Simulation summary

Within rev-vdW-DF2//r²SCAN+rVV10, a neutral Sb atom on Si's site in 2×1-reconstructed silicon (001) surface passivated with hydrogen (A_cell = 2.36 nm²) (remark: r2SCAN+rVV10 missed its lab check; a state is metallic, and so sensitive to the k-mesh) is found to have a segregation energy from the ninth atomic layer to the sixth atomic layer, negative if favorable of 0 eV and a segregation energy from the ninth atomic layer to the top atomic layer, with that site's H gone to the gas as ½ H2 (negative if favourable) of -1.28 eV.